compound, case, theory, remark, thermochemical threshold E_th(0 K) [eV]
gas-phase dissociative electron attachment e⁻ + Al(acac)2 → Al(acac)⁻ + acac, acac: acetylacetonato, r2SCAN-D4//ωB97X-D3(BJ), not checked against measurements, 4.30
gas-phase dissociative ionization e⁻ + InCl2(OPh) → InCl2 + OPh⁺ + 2 e⁻, -, r2SCAN-D4//ωB97X-D3(BJ), not checked against measurements, 10.78
"electron-induced fragmentation of a free Rh(CO) molecule into a singly charged rhodium cation, neutral CO and 2 outgoing electrons", -, r2SCAN-D4//ωB97X-D3(BJ), not checked against measurements; an atom's spin-orbit lowering may be too small, 10.12
the gas-phase ion-pair formation e⁻ + SnMe3Et → SnMe2Et⁺ + CH3⁻ + e⁻, -, r2SCAN-D4//ωB97X-D3(BJ), not checked against measurements, 9.14
gas-phase dissociative electron attachment e⁻ + InHEt2 → InHEt + C2H5⁻, -, PBE0-D3(BJ)//ωB97X-D3(BJ), not checked against measurements, 2.72
gas-phase dissociative electron attachment e⁻ + EtSH → CH2CH2SH + H⁻, parent molecule: ethanethiol, r2SCAN-D4//ωB97X-D3(BJ), not checked against measurements, 3.35
gas-phase dissociative electron attachment e⁻ + Ru(allyl)(CO)3 → Ru(CO)3 + allyl⁻, -, ωB97M-V//ωB97X-D3(BJ), not checked against measurements, 2.21
the gas-phase dissociative electron attachment e⁻ + AlH2(NH2) → AlH2 + NH2⁻, -, PBE0-D3(BJ)//ωB97X-D3(BJ), not checked against measurements, 3.91
gas-phase negative ion formation via e⁻ + RuF2Cl → RuFCl + F⁻, -, r2SCAN-D4//ωB97X-D3(BJ), not checked against measurements, 0.41
gas-phase dissociative electron attachment e⁻ + BCl2(OEt) → BCl(OEt)⁻ (as loosely held pieces) + Cl, -, r2SCAN-D4//ωB97X-D3(BJ), not checked against measurements, 4.22
gas-phase DI process e⁻ + CrO2Cl(NH2) → 2e⁻ + CrO2Cl⁺ + NH2, -, PBE0-D3(BJ)//ωB97X-D3(BJ), not checked against measurements, 13.52
the gas-phase dissociative electron attachment e⁻ + OsO3F2 → OsO3F + F⁻, -, B2GP-PLYP-D3(BJ)//ωB97X-D3(BJ), not checked against measurements, 0.19
the gas-phase dissociative electron attachment e⁻ + Mo(tBu)Cl5 → Mo(tBu)Cl4⁻ + Cl, -, r2SCAN-D4//ωB97X-D3(BJ), not checked against measurements; the neutral has a lower form, -1.71
gas-phase dissociative electron attachment e⁻ + InMe(NH3) → In(NH3)⁻ (as loosely held pieces) + CH3, -, r2SCAN-D4//ωB97X-D3(BJ), not checked against measurements, 1.76
polar dissociation of an isolated As(O)H molecule to AsH⁺ and O⁻ by electron impact, -, CCSD(T)//ωB97X-D3(BJ), not checked against measurements, 12.81
the gas-phase ion-pair formation e⁻ + ZnMe(SiH3) → Zn(SiH3)⁺ + CH3⁻ + e⁻, -, PBE0-D3(BJ)//ωB97X-D3(BJ), not checked against measurements, 9.88
polar dissociation of an isolated SiF3(OAc) molecule to SiF2(OAc)⁺ and F⁻ by electron impact, -, B2GP-PLYP-D3(BJ)//ωB97X-D3(BJ), not checked against measurements, 10.06
gas-phase dissociative electron attachment e⁻ + CH2Ph → Ph⁻ + CH2, parent molecule: benzyl radical, r2SCAN-D4//ωB97X-D3(BJ), not checked against measurements, 4.21
gas-phase dissociative electron attachment e⁻ + Al(allyl)3 → Al(allyl)2 + allyl⁻, -, r2SCAN-D4//ωB97X-D3(BJ), not checked against measurements, 1.98
the gas-phase ion-pair formation e⁻ + AsI2 → AsI⁺ + I⁻ + e⁻, -, B2GP-PLYP-D3(BJ)//ωB97X-D3(BJ), not checked against measurements, 7.43
gas-phase dissociative electron attachment e⁻ + PdCp(OH) → PdCp + OH⁻, -, B2GP-PLYP-D3(BJ)//ωB97X-D3(BJ), not checked against measurements; a ground state's spin is unsure; a structure keeps a stray imaginary mode, 0.96
the gas-phase dissociative ionization e⁻ + SiH2Ph → SiHPh⁺ + H + 2 e⁻, -, r2SCAN-D4//ωB97X-D3(BJ), not checked against measurements, 10.63
gas-phase dissociative ionization e⁻ + InCl2(StBu) → InCl(StBu)⁺ + Cl + 2 e⁻, -, B2GP-PLYP-D3(BJ)//ωB97X-D3(BJ), not checked against measurements, 10.78
gas-phase negative ion formation via e⁻ + ZrHF2 → ZrF2 + H⁻, -, r2SCAN-D4//ωB97X-D3(BJ), not checked against measurements; a ground state's spin is unsure, 2.44